Simulation summary

compound, space group, case, theory, result
trigonal Mg3Bi2, -, "(11-20) surface, thickness t = 4.7 Å", revPBE+D3(BJ), electron affinity 3.20 eV
cubic AlInGa6Sb8, "F-43m, No. 216", -, PET-OMat-S (machine-learned potential), shear modulus (Hill average) 26.45 GPa; Young's modulus (Hill average) 65.31 GPa; highest zone-centre vibration of the computed cell 292.0 cm⁻¹; energy of mixing from AlGa3Sb4 and InGa3Sb4 in the P-43m structure 2.492 meV/atom; Poisson's ratio (Hill average) 0.235; Vickers hardness (empirical estimate) 3.994 GPa